formula	system	theory	remark	E$_{th}$ (thermochemical, 0 K) [eV]
the gas-phase dissociative electron attachment e⁻ + CF2ClBr → CFClBr⁻ + F	-	r2SCAN-D4//ωB97X-D3(BJ)	not checked against measurements	2.61
gas-phase dissociative ionization e⁻ + ZrEt → Zr⁺ + C2H5 + 2 e⁻	-	B2GP-PLYP-D3(BJ)//ωB97X-D3(BJ)	not checked against measurements; a ground state's spin is unsure; an atom's spin-orbit lowering may be too small	8.82
dissociative electron capture by gaseous CoHF$_{2}$ to give CoHF + F⁻	-	ωB97M-V//ωB97X-D3(BJ)	not checked against measurements	0.23
process e⁻ + AlCl3(NH3) → AlCl3⁻ + NH3 (DEA, gas phase)	-	r2SCAN-D4//ωB97X-D3(BJ)	not checked against measurements	0.13
the gas-phase dissociative ionization e⁻ + TaFCl4 → TaCl4⁺ + F + 2 e⁻	-	ωB97M-V//ωB97X-D3(BJ)	not checked against measurements	12.53
the gas-phase dissociative ionization e⁻ + InBr3(NCMe) → InBr2(NCMe)⁺ + Br + 2 e⁻	NCMe: acetonitrile	PBE0-D3(BJ)//ωB97X-D3(BJ)	not checked against measurements	9.88
gas-phase dissociative ionization e⁻ + ZnMe(SH) → ZnMe⁺ + SH + 2 e⁻	-	B2GP-PLYP-D3(BJ)//ωB97X-D3(BJ)	not checked against measurements	10.88
Cl⁻ formation from gaseous RuHCl$_{2}$ by electron-induced ion-pair dissociation, leaving RuHCl⁺	-	ωB97M-V//ωB97X-D3(BJ)	not checked against measurements	8.70
gas-phase ion-pair formation e⁻ + ReO2(NMe2) → ReO2⁻ + NMe2⁺ + e⁻	-	ωB97M-V//ωB97X-D3(BJ)	not checked against measurements; unsure, as CCSD(T) disagrees; a ground state's spin is unsure; the ion is taken intact, though it has a lower isomer	10.66
gas-phase reaction e + Ga(GeH$_{3}$)Cl$_{2}$ → Ga(GeH$_{3}$)Cl⁺ + Cl + 2e with rearrangement of the fragment ion	-	r2SCAN-D4//ωB97X-D3(BJ)	not checked against measurements	10.84
dissociative electron attachment to gas-phase GeF$_{2}$(NH$_{2}$)$_{2}$ forming NH$_{2}$⁻ and GeF$_{2}$(NH$_{2}$)	-	r2SCAN-D4//ωB97X-D3(BJ)	not checked against measurements	2.98
dissociative attachment of a free electron to NiOI (gas phase, products NiO⁻ and I)	-	B2GP-PLYP-D3(BJ)//ωB97X-D3(BJ)	not checked against measurements; a ground state's spin is unsure	0.60
fragmentation of an isolated SnCl$_{4}$(NH$_{3}$) molecule into SnCl$_{4}$⁻ and NH$_{3}$ upon electron attachment	-	ωB97M-V//ωB97X-D3(BJ)	not checked against measurements	-1.82
gas-phase dissociative electron attachment e⁻ + Al(acac) → Al⁻ + acac	acac: acetylacetonato	ωB97M-V//ωB97X-D3(BJ)	not checked against measurements	4.89
the gas-phase dissociative electron attachment e⁻ + SiFClBrI → SiFClBr⁻ + I	-	PBE0-D3(BJ)//ωB97X-D3(BJ)	not checked against measurements	0.34
gas-phase ion-pair formation e⁻ + SeH(iPr) → Se(iPr)⁺ + H⁻ + e⁻	-	B2GP-PLYP-D3(BJ)//ωB97X-D3(BJ)	not checked against measurements	11.11